Simulation summary

* amorphous In-Ga-Zn-O (In:Ga:Zn = 3:1:2), Zn atom (bonded to 4 O; 3.77 Å from the defect) at interstitial H (charge +1; as a hydroxyl; nearest metals Zn at 2.2 Å, Ga at 2.5 Å, Ga at 2.8 Å, Zn at 2.8 Å and In at 3.0 Å): HSE06 on r2SCAN geometries (remark: such values missed their lab check; a learned potential made the glass; the sign means little, as η is near 1) C_Q(⁶⁷Zn) -18.6 MHz
* amorphous In-Ga-Zn-O (In:Ga:Zn = 4:1:1), O atom (bonded to 3 In; 2.26 Å from the defect) at an O vacancy (charge +2; the missing O was bonded to 3 In and 1 Zn; nearest metals In at 2.4 Å, In at 2.4 Å, In at 2.5 Å, Zn at 2.5 Å and Zn at 3.2 Å): HSE06 on r2SCAN geometries (remark: such values missed their lab check; a learned potential made the glass) ¹⁷O NMR quadrupolar coupling parameter C_Q 4.70 MHz
* zinc-blende gallium arsenide, Li diffusing interstitially, path: the lowest for long-range travel, charge +1: PBEsol (remark: a rival form or path lies close; the same calculation in r2SCAN missed its lab check) migration volume ΔVm = ∂Em/∂P 2.3 Å^3, dE_m/dε for in-plane biaxial strain, (001) plane (ε > 0 in tension) -11 meV/%, lowest (signed) strain coefficient of the migration energy among orientations, under uniaxial tension along [110] -14 meV/%, max. dE_m/dε over orientations (uniaxial stress ∥ [110], tensile ε > 0) 3 meV/%
* *PF3 → *PF2 + *F over Co(0001): rev-vdW-DF2 (remark: not checked against measurements) ΔrE for separately adsorbed species 0.04 eV
* tetragonal (P42/nmc) HfO2 with Al on 12.5% of the cation sites and compensating vacancies on 3.12% of the O sites, with the dopants filling adjacent cation planes in turn, normal to the polar phase's c axis, stress-free, Hf28Al4O62 cell: HSE06 on r2SCAN+rVV10 geometries (remark: not checked against measurements; the tetragonal cell is distorted, and is tetragonal only on average) highest occupied state relative to that of the ferroelectric Pca2_1 phase (anion alignment) -0.10 eV, E_CBM − E_CBM(polar Pca21 phase), aligned at the anions 0.28 eV
* *AlHCl → *AlH + *Cl on the Al/Rh-terminated RhAl(110) facet: RPBE//rev-vdW-DF2 (remark: a bond is so stretched that an adsorbate may be little more than its pieces) reaction barrier measured from the adsorbed reactant 1.01 eV
* non-crystalline Al2O3 with 7.2 surface OH groups per square nanometer, hexafluoroacetylacetone (enol) adsorbed, A = 1.11 nm², P = 10 Pa: transition-state theory on rev-vdW-DF2//r2SCAN+rVV10 (remark: not checked against measurements; one patch of a glass that a learned potential made; the slab has a lower form) log10 θ_mol,eq (fractional, non-reactive) at 250 °C -4.1
* amorphous In-Ga-Zn-O (In:Ga:Zn = 2:1:2), O atom (neighbours Ga at 1.82 Å (which has 4 O), Ga at 1.85 Å (5 O), Zn at 2.10 Å (5 O); 3.34 Å from the defect) at an O vacancy holding one H (charge +1; as H on metal; the missing O was bonded to 2 In and 2 Zn; nearest metals In at 2.1 Å, In at 2.3 Å, Zn at 2.5 Å, Zn at 3.1 Å and In at 3.7 Å): LAK ΔSCF on r2SCAN geometries (remark: not checked against measurements; a learned potential made the glass; without the cell's charged background, about 0.2 eV higher per unit of positive charge) O 1s core-level binding energy shift relative to the O average in the defect-free film -0.15 eV
* α-Ga2O3 (R-3c), Zr on Ga's site, charge +1, no free-carrier scattering, 1e20 defects/cm³: PBEsol (partly with r2SCAN force constants) + T-matrix and Boltzmann transport (remark: the same calculation in r2SCAN missed its lab check on dopants that give free carriers; the defect's scattering is probably a little low) mean phonon relaxation rate due to defect scattering at 1.5 THz 0.56 ns⁻¹, mean phonon relaxation rate due to defect scattering at 2 THz 2.2 ns⁻¹, mean phonon relaxation rate due to defect scattering at 3 THz 46 ns⁻¹, mean phonon relaxation rate due to defect scattering at 4 THz 67 ns⁻¹, mean phonon relaxation rate due to defect scattering at 6 THz 37 ns⁻¹, mean phonon relaxation rate due to defect scattering at 8 THz 92 ns⁻¹
* a Si dangling bond (backed by three Si) with added F near the interface of nitrided SiO2 on Si(001), 1.4 Å into the Si from interface 1: HSE06 (remark: one site in one model; the site was built around H, so may be tight; a lower structure may be missing; not checked against measurements) ΔE_rxn for passivation (ref. molecular F2, EF at Si midgap, neg. = exothermic) -4.82 eV, ΔE_rxn for passivation (HF in, 1/2 H2 out, EF at Si midgap, neg. = exothermic) -1.92 eV
* gas-phase abstraction Si(CH3)3(N(CH3)2) + H → Si(CH3)3(N(CH2)(CH3)) + H2: ωB97M-V//ωB97X-D3(BJ) Eckart tunnelling factor κ at 100 °C for the highest TS 2.1, Eckart tunnelling factor κ at 200 °C for the highest TS 1.6, Eckart tunnelling factor κ at 300 °C for the highest TS 1.4, Eckart tunnelling factor κ at 400 °C for the highest TS 1.3
* dissociation of adsorbed CH3CCHC(CH3)O into CH3CCHCCH3* and O* on Al-terminated RuAl(100): r2SCAN+rVV10//rev-vdW-DF2 (remark: the same calculation in rev-vdW-DF2 missed its lab check) reaction barrier measured from the adsorbed reactant 0.55 eV
* gaseous IBr, name: iodine monobromide: B2GP-PLYP-D3(BJ)//ωB97X-D3(BJ) (remark: not checked against measurements) vertical IP 9.63 eV, first adiabatic ionization energy 9.62 eV, adiabatic EA 2.58 eV
* Cl at the Σ17 (530)[001] symmetric tilt grain boundary in bcc Mo, one solute atom per 0.87 nm²: r2SCAN (remark: only its sign was checked against measurements) Rice-Wang change in work of separation per solute atom, solute left in its as-cleaved position (negative if embrittling) -4.09 eV, change in ideal work of separation per area, solute remaining where cleavage leaves it -0.75 J/m²
* adsorbed SiHCl3 on the clean (001) surface of C54-TiSi2, intact molecule, surface coverage 0.64 nm^-2: r2SCAN+rVV10 (remark: the thin slab distorts; the surface is metastable, as it has a lower form; at best metastable, as a reacted form is lower in r2SCAN+rVV10) total Bader charge summed over the adsorbate atoms, net of nuclear charge -0.11 e, ΔΦ -0.26 eV
* Cu substituting for Ru in amorphous Ru50Ti50, mean of the per-site values: PBEsol on r2SCAN geometries (remark: not checked against measurements; a learned potential made the glass; sites were chosen for an easy hop of the host's atom) solute–vacancy binding energy for an adjacent Ru vacancy (positive = attraction) -0.16 eV, energy barrier for hopping into an adjacent Ru vacancy 0.44 eV
* gas-phase reaction [AlFCl2]2 → 2 AlFCl2: a collision-limit estimate on ωB97M(2)//PBE0-D3(BJ) (remark: not checked against measurements) log10 of the upper-bound first-order rate constant (s⁻¹) in the high-pressure limit at 200 °C -0.8, log10 of the upper-bound first-order rate constant (s⁻¹) in the high-pressure limit at 300 °C 2.8, log10 of the upper-bound first-order rate constant (s⁻¹) in the high-pressure limit at 400 °C 5.3
* gas-phase dissociative electron attachment e⁻ + GaCl(OMe) → GaCl + OCH3⁻: r2SCAN-D4//ωB97X-D3(BJ) (remark: not checked against measurements) thermochemical reaction threshold ΔE(0 K) 0.12 eV
* Si(110):H (1 H per top Si), etch step (*Si)(*SiH)2SiF + HCl(g) → (*SiH)2SiClF + *SiH (HCl breaking the Si-Si back bond), in-plane cell area of 1.25 nm²: transition-state theory on rev-vdW-DF2//r2SCAN+rVV10 (remark: r2SCAN+rVV10 missed its lab check on barriers) log10 of the reaction rate per free site in s⁻¹ from the gas phase at 1 Torr and 25 °C -25.6, log10 of the reaction rate per free site in s⁻¹ from the gas phase at 1 Torr and 250 °C -13.4, log10 of the reaction rate per free site in s⁻¹ from the gas phase at 1 Torr and 600 °C -6.7, log10 of the rate constant in s⁻¹ for reaction from the adsorbed state at 25 °C -19.8, log10 of the rate constant in s⁻¹ for reaction from the adsorbed state at 250 °C -6.3
* am-InGaZnO4, In atom (bonded to 6 O at 2.07 to 2.32 Å), melt-quench model no. 4, without defects: r2SCAN (remark: such values missed their lab check, which had only other elements; a learned potential made the glass) ¹¹⁵In quadrupole coupling C_Q (eQV_zz/h) -202 MHz, EFG tensor asymmetry 0.82
* diamond-structure Ge (Fd-3m) in which Ga replaces 1.85% of the atoms (N_Ga = 8.1×10²⁰ cm⁻³), neutral dopants in a periodic supercell, undoped r2SCAN lattice parameters, without SOC, CBM taken at L: TASK on r2SCAN geometries (remark: the same calculation in HSE06 missed its lab check; the band edge that is followed isn't the host's outermost in this method) calculated bandgap shift of the undoped host with the same number of holes and a uniform compensating background 0.010 eV
* missing oxygen atom in amorphous In-Ga-Zn oxide with In, Ga and Zn in the atomic ratio 10:1:1, number of atoms: 177, sample index: 4: HSE06 (relaxed in HSE06) + transition-state theory with r2SCAN prefactors (remark: a learned potential made the glass; not checked against measurements; the highest saddle's energy is only estimated; a lower path may be missing) activation energy of diffusion for the defect in the +2 charge state, 100–400 °C 1.24 eV, log D0 (base 10, D0 in cm²/s) from the Arrhenius relation D = D0 exp(-Ea/kT), q = +2, 100 to 400 °C -1.9
* fluorite-type nickel disilicide, Ni-site vacancy: r2SCAN (remark: not checked against measurements) principal value of the isotropic elastic dipole tensor, P (positive = expansive) -5.6 eV
* gas-phase reaction MgI2 → MgI + I: a collision-limit estimate on PBE0-D3(BJ) (remark: not checked against measurements) log10 of the upper-bound first-order rate constant (s⁻¹) in the high-pressure limit at 200 °C -18.5, log10 of the upper-bound first-order rate constant (s⁻¹) in the high-pressure limit at 300 °C -12.4, log10 of the upper-bound first-order rate constant (s⁻¹) in the high-pressure limit at 400 °C -8.1